{"formula": "monoclinic CaGe3Se4", "sg": "#6", "xc": "r²SCAN+rVV10", "elastic shear modulus [GPa]": 21.9, "Young's modulus [GPa]": 55.6, "transverse contraction ratio": 0.27, "density ρ [g/cm³]": 4.94, "hydrostatic bulk modulus [GPa]": 37.9, "universal anisotropy factor AU": 3.7}
{"formula": "trigonal Hg3GeS2F6", "sg": "#164", "xc": "r²SCAN with spin–orbit coupling", "SOC-induced valence-band spin splitting [meV]": 0.00, "VB spin-splitting coefficient α [eV Å]": 0.00, "spin splitting of the conduction band [meV]": 0.00, "spin-splitting coefficient α for conduction electrons [eV Å]": 0.00}
{"formula": "Ca4SiBr4", "sg": "C2/m", "xc": "r²SCAN+rVV10", "mean Bader charge on calcium atoms [e]": 1.45, "mean Bader charge on silicon atoms [e]": -2.40, "mean Bader charge on bromine atoms [e]": -0.85}
{"formula": "BaCa2Zn", "sg": "Immm", "xc": "DFT (r2SCAN)", "dNN(Ca–Zn) [Å]": 3.11, "dNN(Ba–Zn) [Å]": 3.65}
{"formula": "cubic NiPSe", "sg": "#198", "xc": "DFT (r2SCAN)", "unscreened free-carrier plasma energy ħω_p [eV]": 3.59, "lowest bulk plasmon energy [eV]": 21.36, "αs (opaque sample) [%]": 48, "T_lum (film thickness 10 nm) [%]": 24, "⟨ε2^inter⟩ (800–2500 nm)": 24}
{"formula": "monoclinic Au2HfTe3", "sg": "#12", "xc": "r²SCAN+rVV10", "mean Bader atomic volume of gold [Å3]": 24.3, "mean Bader atomic volume of hafnium [Å3]": 14.6, "mean Bader atomic volume of tellurium [Å3]": 32.6}
{"formula": "hexagonal Hf3PtAl3Ge2", "sg": "#189", "xc": "DFT (r2SCAN)", "unsigned quadrupole coupling constant (QCC) of Al [MHz]": 6.05, "highest pure quadrupole resonance frequency of aluminum [MHz]": 1.82, "electric field gradient Vzz at Ge [×10²¹ V/m²]": -5.54, "quadrupole asymmetry parameter for germanium": 0.00, "unsigned quadrupole coupling constant (QCC) of Ge [MHz]": 26.3, "highest pure quadrupole resonance frequency of germanium [MHz]": 4.38}
{"formula": "tetragonal Ti5Mn4Au", "sg": "#123", "xc": "DFT (r2SCAN)", "optical dielectric constant (real part, 633 nm)": 6.6, "ε2 at 633 nm": 23}
{"formula": "cubic Cs2GeF6", "sg": "#225", "xc": "DFT (r2SCAN)", "Cs 5p orbital occupancy per atom": 6.0, "Cs 5p-band center vs. VBM (occupied states) [eV]": -3.82, "Ge 4s orbital occupancy per atom": 0.5, "Ge 4s-band center vs. VBM (occupied states) [eV]": -5.92, "Ge 4p orbital occupancy per atom": 0.7, "Ge 4p-band center vs. VBM (occupied states) [eV]": -3.23}
{"formula": "orthorhombic CaBiVO5", "sg": "#61", "xc": "DFT (r2SCAN)", "mean Bader charge on calcium atoms [e]": 1.65, "mean Bader charge on bismuth atoms [e]": 1.94, "mean Bader charge on vanadium atoms [e]": 2.26, "mean Bader charge on oxygen atoms [e]": -1.17}
{"formula": "hexagonal ZrCu2Zn3", "sg": "#191", "xc": "DFT (r2SCAN)", "optical dielectric constant (real part, 633 nm)": -6.8, "ε2 at 633 nm": 14}
{"formula": "monoclinic Zr3Ni7P4", "sg": "#12", "xc": "DFT (r2SCAN)", "optical dielectric constant (real part, 633 nm)": 6.0, "ε2 at 633 nm": 21}
{"formula": "tetragonal Ca5In2As", "sg": "#140", "xc": "DFT (r2SCAN)", "N(EF) [per eV per atom]": 0.46}
{"formula": "monoclinic Y4FeAg", "sg": "#15", "xc": "DFT (r2SCAN)", "relative change in magnetic moment per unit volumetric strain, (dM/M)/(dV/V)": 0.89, "hydrostatic bulk modulus [GPa]": 46.1}
{"formula": "triclinic CsAgPb2Cl6", "sg": "#1", "xc": "r²SCAN+rVV10", "me* (DOS) [m_e]": 1.5, "Nc at room temperature [per cm³]": 4.7e+19, "energy separation to the next conduction band [eV]": 0.11, "hole effective mass [m_e]": 0.80, "valence-band density-of-states effective mass [m_e]": 0.76, "effective density of states at the valence band edge at room temperature [per cm³]": 1.7e+19}
{"formula": "NiPd2Sn8", "sg": "P-1", "xc": "DFT (r2SCAN)", "mean Bader charge on nickel atoms [e]": -0.56, "mean Bader charge on palladium atoms [e]": -0.74, "mean Bader charge on tin atoms [e]": 0.26}
{"formula": "rhombohedral Y8SiTe3S3", "sg": "#166", "xc": "r²SCAN+rVV10", "N(EF) [per eV per atom]": 0.40}
{"formula": "rhombohedral PbMn2SnO6", "sg": "#146", "xc": "r²SCAN+U", "magnetization [T]": 0.76}
{"formula": "monoclinic Ti4Co2AgIn4", "sg": "#10", "xc": "DFT (r2SCAN)", "dNN(Ti–Co) [Å]": 2.43, "dNN(Co–In) [Å]": 2.75, "dNN(Ag–In) [Å]": 2.77}
{"formula": "orthorhombic Ba2Cu3Zn", "sg": "#69", "xc": "DFT (r2SCAN)", "calculated band gap Eg [eV]": 0.00}
{"formula": "orthorhombic LaCo2Si", "sg": "#63", "xc": "DFT (r2SCAN)", "magnetization M [μB per atom]": 0.10}
{"formula": "orthorhombic RhInGa2", "sg": "#63", "xc": "DFT (r2SCAN)", "Ga 4s orbital occupancy per atom": 1.1, "barycentre of the filled part of the Ga 4s band referenced to the Fermi energy [eV]": -6.45, "Ga 4p orbital occupancy per atom": 2.0, "barycentre of the filled part of the Ga 4p band referenced to the Fermi energy [eV]": -3.85}
{"formula": "tetragonal MnNi14As", "sg": "#123", "xc": "DFT (r2SCAN)", "N(EF) [per eV per atom]": 1.20}
{"formula": "monoclinic Ge3As2P", "sg": "#12", "xc": "r²SCAN+rVV10 shifted to the HSE06 gap", "calculated E_onset − Eg [eV]": 0.33, "photon energy at which the direct absorption coefficient reaches 10 μm⁻¹ [eV]": 2.17, "optical absorption coefficient for vertical transitions at a wavelength of 589 nm [per μm]": 9.2, "limiting efficiency of a 0.5-micrometre-thick solar cell based on the direct absorption spectrum [%]": 25.6}
{"formula": "monoclinic VSbTe4", "sg": "#12", "xc": "r²SCAN+rVV10", "barycentre of the filled part of the Te 5s band referenced to the Fermi energy [eV]": -10.90, "Te 5p orbital occupancy per atom": 4.3, "barycentre of the filled part of the Te 5p band referenced to the Fermi energy [eV]": -2.46}
{"formula": "monoclinic Sr2TmTaO6", "sg": "#14", "xc": "DFT (r2SCAN)", "bulk/shear modulus ratio": 1.82, "compressional wave velocity [km/s]": 6.02, "speed of sound (transverse waves) [km/s]": 3.39, "average acoustic velocity [km/s]": 3.77, "Debye temperature [K]": 468, "κph,min [W/m·K]": 1.2}
{"formula": "CoSnS", "sg": "Pmn21", "xc": "DFT (r2SCAN)", "intensity reflection coefficient at 450 nm [%]": 45, "intensity reflection coefficient at 550 nm [%]": 53, "intensity reflection coefficient at 633 nm [%]": 49, "intensity reflection coefficient at 650 nm [%]": 49}
{"formula": "monoclinic Ba2GeBiAs", "sg": "#11", "xc": "r²SCAN+rVV10", "volume-specific absorption cross-section σ_abs/V of a small sphere in H₂O (400–700 nm) [μm²/μm³]": 12, "volume-specific absorption cross-section σ_abs/V of a small sphere in H₂O (700–1350 nm) [μm²/μm³]": 5.2}
{"formula": "Ir6ZnGa5", "sg": "Immm", "xc": "DFT (r2SCAN)", "absorptive part of the interband relative permittivity at 0.5 eV": 12, "absorptive part of the interband relative permittivity at 0.75 eV": 16, "absorptive part of the interband relative permittivity at 1 eV": 23, "absorptive part of the interband relative permittivity at 1.25 eV": 23, "absorptive part of the interband relative permittivity at 1.5 eV": 20, "absorptive part of the interband relative permittivity at 2 eV": 17}
{"formula": "tetragonal BaAgSb2", "sg": "#129", "xc": "r²SCAN+rVV10", "DOS(EF) (with SOC) [per eV per atom]": 0.70}
{"formula": "orthorhombic SrMg6Ni6", "sg": "#71", "xc": "DFT (r2SCAN)", "mean Bader atomic volume of strontium [Å3]": 18.1, "mean Bader atomic volume of magnesium [Å3]": 7.1, "mean Bader atomic volume of nickel [Å3]": 24.0}
{"formula": "Rb2Na2P2Se6", "sg": "C2/m", "xc": "r²SCAN+rVV10", "electron effective mass m* [m_e]": 0.82}